DFT results

With N12, we obtain for a neutral vacancy on the Sr sublattice (next to 4 S and 2 Se) in Sr5SSe4 [I4/mmm, no. 139] (30-atom simulation cell) (remark: doubtful: the moment doesn't fit the electron count, so bands are partly filled on this k-mesh) a net spin moment of the cell of 1.387 μB and a largest spin moment on one atom of 0.403 μB.

Calculations on V2Mo (110) [I4/mmm, no. 139] (film thickness 12.8 Å) with SevenNet-0 (machine-learned potential) yield a surface energy of 3.0 J/m².

Calculations on HfTiSe4 [P2/m, no. 10] with DFT-r2SCAN yield a density of states within about 0.4 eV of the Fermi level of 0.186 states/eV per atom.

With DFT-PBEsol, we obtain for TlFeSe2 (100) [C2/m, no. 12] (film thickness 15.4 Å) (remark: not the ground state; doubtful) a work function of 4.0 eV.

With DFT (LDA), we obtain for MgHf2Ir3 (101) [P4/mmm, no. 123] (film thickness 9.0 Å) (remark: doubtful: it includes the strain energy of another functional's geometry) a surface energy of 2.9 J/m².

Calculations on Y at the Ca position in Ca2IrSn8 [P4/mmm, no. 123] (1/8 substitution) with DFT-PBEsol yield a density of states within about 0.4 eV of the Fermi level of 0.388 states/eV per atom.

Calculations on a neutral H interstitial in CuAlF6 [R-3] (32-atom cell) with r²SCAN+D3(BJ) yield a calculated widest gap near the Fermi level of 5.746 eV and a calculated gap between filled and empty levels of 0.000 eV.

Calculations on Hf at the Y position in perovskite YGaO3 [Pnma, no. 62] (doped with 25% hafnium) with DFT-HSE06 yield a calculated widest gap near the Fermi level of 4.891 eV and a calculated gap between filled and empty levels of 0.000 eV.

With DFT-r2SCAN, we obtain for Ga2Al2N3As [P1] a lattice constant a of 3.328 Å, a lattice constant b of 5.879 Å and a lattice constant c of 11.41 Å.

With vdW-DF3-opt1, we obtain for Co4GaSe8 (001) [F-43m, no. 216] (film thickness 5.0 Å) (remark: doubtful: it includes the strain energy of another functional's geometry) a surface energy of 0.4 J/m².

Calculations on YNi2Zn4 [P4_2/mnm, no. 136] with MACE-MPA-0 (machine-learned potential) (remark: without LO-TO splitting) yield a top optical phonon of 227 cm⁻¹.

Calculations on V2RhPd2 [I4/mmm, no. 139] with PET-OMat-S (machine-learned potential) yield an elastic constant C44 of 100.7 GPa, a Poisson's ratio (Hill average) of 0.310, a longitudinal speed of sound in a polycrystal of 5.520 km/s, a transverse speed of sound in a polycrystal of 2.899 km/s and an elastic Debye temperature of 398.6 K.